vacancy of Mo in free-standing monolayer MoS2 (2H) under 2% biaxial compression; r²SCAN+rVV10 (remark: such values missed their lab check); donor level (0/+1) above Ev 0.02 eV; donor level (0/+1) below Ec 2.00 eV; ε(+1/0) − E_vac -6.08 eV; acceptor level (−1/0) above Ev 1.16 eV; acceptor level (−1/0) below Ec 0.87 eV; ε(0/-1) − E_vac -4.95 eV
B-Ta₂O₅, strontium-on-tantalum substitution (Sr_Ta); DD-RSH-CAM; transition level (+1/+3) above Ev 1.43 eV; transition level (+1/+3) below Ec 4.23 eV; transition level (−1/+1) above Ev 2.11 eV; transition level (−1/+1) below Ec 3.54 eV; transition level (−3/−1) above Ev 2.56 eV; transition level (−3/−1) below Ec 3.10 eV
As2Se3 (C2/m), interstitial Si; hybrid DFT (HSE06) (remark: a lower state may be missing; this method missed its lab check); transition level (0/+2) above Ev 0.78 eV; transition level (0/+2) below Ec 0.24 eV
wurtzite GaN (P63mc), Ce on Ga's site; hybrid DFT (HSE06) (remark: less sure for a partly filled d or f shell; the host's gap may be too narrow; not checked against measurements); donor level (0/+1) above Ev 2.01 eV; donor level (0/+1) below Ec 1.21 eV
substitutional Mg on the W site in freestanding 2H-WS₂ monolayer; hybrid DFT (HSE06) (remark: a charge is only barely stable; such values missed their lab check); double acceptor level (−2/−1) above Ev 2.28 eV; double acceptor level (−2/−1) below Ec 0.09 eV; ε(-1/-2) − E_vac -3.84 eV
InGaZnO₄ (P2/m), selenium-on-oxygen substitution (Se_O), ordered cations, at the O site with nearest neighbours 2 Ga + 2 Zn (d_avg = 2.03 Å), spin moment 0 μB in the +2 charge state and 1 μB in the +1 charge state; DD-r²SCAN (remark: one charge is never the lowest (negative U)); double donor level (+1/+2) above Ev 1.81 eV; double donor level (+1/+2) below Ec 2.27 eV
monoclinic HfO₂, bromine-on-oxygen substitution (Br_O), 3-fold Hf-coordinated O site, mean distance 2.08 Å, total magnetic moment 1 μB for q = +4 and 0 μB for q = +3; DFT (r2SCAN) (remark: it has rearranged away from the named sites; one charge is never the lowest (negative U); one charge would lose its carrier to a band; the host itself traps this carrier about as well; this method missed its lab check); transition level (+3/+4) above Ev -0.54 eV; transition level (+3/+4) below Ec 5.13 eV
B3 AlAs, copper interstitial defect (Cuᵢ); G₀W₀@r²SCAN + r²SCAN relaxation energies (remark: a lower state may be missing; less sure for a partly filled d or f shell; a charge may not be stable; not converged with the cell's size; not checked against measurements); acceptor level (−1/0) above Ev 2.31 eV
cubic Sc2O3 (Ia-3), P on Sc's site, on the 8a site with 6 O neighbours at a mean 2.12 Å; G₀W₀@r²SCAN + r²SCAN relaxation energies (remark: the host's gap may be too narrow; not converged with the cell's size; not checked against measurements); transition level (0/+2) above Ev 3.90 eV
Si_Sn point defect in suspended monolayer 1T-SnS₂; r²SCAN+rVV10 + SOC (remark: one charge is never the lowest in HSE06 (negative U); such values missed their lab check); double donor level (+1/+2) above Ev 0.31 eV; double donor level (+1/+2) below Ec 1.64 eV; ε(+2/+1) − E_vac -6.80 eV; donor level (0/+1) above Ev -0.40 eV; donor level (0/+1) below Ec 2.36 eV; ε(+1/0) − E_vac -7.51 eV
wurtzite AlN (P6₃mc), vacancy–beryllium complex (V_Al–Be_Al), total spin moment of 0 μB in the 0 charge state and 1 μB in the -1 charge state; HISS (remark: the spin is unsure; may be a broken-symmetry spin state; this method missed its lab check); acceptor level (−1/0) above Ev 2.12 eV; acceptor level (−1/0) below Ec 4.50 eV
Hf-site vacancy in a freestanding monolayer of the 1T polytype of HfS₂; hybrid DFT (HSE06) (remark: one charge is never the lowest in HSE06 (negative U); such values missed their lab check); donor level (0/+1) above Ev 0.01 eV; donor level (0/+1) below Ec 2.18 eV; ε(+1/0) − E_vac -7.05 eV; acceptor level (−1/0) above Ev 1.93 eV; acceptor level (−1/0) below Ec 0.26 eV; ε(0/-1) − E_vac -5.13 eV
baddeleyite (ZrO₂), tellurium-on-oxygen substitution (Te_O), at the O site with 3 Zr neighbors (average distance 2.09 Å), spin moment 1 μB in the +3 charge state and 0 μB in the +2 charge state, with the +3 charge state in a metastable structure; HISS (remark: it has rearranged away from the named sites; one charge is never the lowest (negative U); this method missed its lab check); triple donor level (+2/+3) above Ev 2.46 eV; triple donor level (+2/+3) below Ec 3.68 eV
beta-Si₃N₄, rhodium-on-silicon substitution (Rh_Si), total spin moment of 0 μB in the +1 charge state and 1 μB in the 0 charge state; DFT (r2SCAN) (remark: this method missed its lab check); donor level (0/+1) above Ev 0.72 eV; donor level (0/+1) below Ec 4.27 eV
anatase TiO₂ (I4₁/amd), bromine-on-oxygen substitution (Br_O); r²SCAN with HSE06 band edges + a hydrogenic model with r²SCAN's band mass (remark: the host's gap is unsure; this method missed its lab check); donor level (0/+1) above Ev 3.63 eV; donor level (0/+1) below Ec 0.00 eV
HfZrO₄ (Cmmm), magnesium-on-zirconium substitution (Mg_Zr); r²SCAN with HSE06 band edges + a polaron self-interaction correction (remark: the host's gap may be too narrow; the carriers probably lie mostly on the host's atoms); double acceptor level (−2/−1) above Ev 0.92 eV; double acceptor level (−2/−1) below Ec 4.38 eV
wurtzite BeO, antimony-on-beryllium substitution (Sb_Be); DD-RSH-CAM (remark: not converged with the cell's size; an unsure finite-size correction; the host's gap may be too wide); transition level (−5/−3) above Ev 10.37 eV; transition level (−5/−3) below Ec 1.30 eV
CuAu-I ordered InGaAs2 (P-4m2), vacancy of As next to a vacancy of Ga, an ordered alloy, in its lowest form at each charge; DD-r²SCAN (remark: not checked against measurements); transition level (−2/0) above Ev 0.33 eV; pressure coefficient of the (0/-2) transition level relative to the valence band maximum -92 meV/GPa; pressure coefficient of the depth of the (0/-2) charge transition level below the conduction band edge 192 meV/GPa
beta-MoSi₂, copper interstitial defect (Cuᵢ); r²SCAN with HSE06 band edges + a hydrogenic model with r²SCAN's band mass (remark: an unsure finite-size correction; a lower state may be missing; less sure for a partly filled d or f shell; this method missed its lab check); donor level (0/+1) above Ev 0.54 eV; donor level (0/+1) below Ec 0.00 eV
interstitial Ni impurity in hydrogenated silicon nitride dielectric (amorphous SiN:H, [H] = 20 at.%), averaged over cells with only the lowest-energy site of each counted; r²SCAN+rVV10 on r²SCAN geometries (remark: not checked against measurements; the glass is a bond-switching model; the guest binds to a flaw of the glass in some cells); double donor level (+1/+2) above Ev 0.75 eV; acceptor level (−1/0) above Ev 2.65 eV
Cl_Se + V_Se (same atomic plane) in a free-standing 2H-WSe₂ ML; rev-vdW-DF2 (remark: such values missed their lab check); donor level (0/+1) above Ev 0.60 eV; donor level (0/+1) below Ec 1.00 eV; ε(+1/0) − E_vac -4.72 eV; acceptor level (−1/0) above Ev 1.42 eV; acceptor level (−1/0) below Ec 0.18 eV; ε(0/-1) − E_vac -3.90 eV
diamond cubic Si (Fd-3m), Mg on Si's site; DD-RSH-CAM (remark: a charge may not be stable); double acceptor level (−2/−1) above Ev 0.93 eV; double acceptor level (−2/−1) below Ec 0.16 eV
cubic Y2O3 (Ia-3), vacancy of O, net spin 1 μB at charge +1 and 0 μB at charge 0; DD-r²SCAN; donor level (0/+1) above Ev 4.95 eV; donor level (0/+1) below Ec 1.86 eV
substitutional Si on the Mo site in freestanding 2H-MoTe₂ monolayer; dielectric-dependent range-separated hybrid r²SCAN (remark: such values missed their lab check); double donor level (+1/+2) above Ev -0.22 eV; double donor level (+1/+2) below Ec 2.12 eV; ε(+2/+1) − E_vac -5.62 eV; donor level (0/+1) above Ev 0.44 eV; donor level (0/+1) below Ec 1.46 eV; ε(+1/0) − E_vac -4.95 eV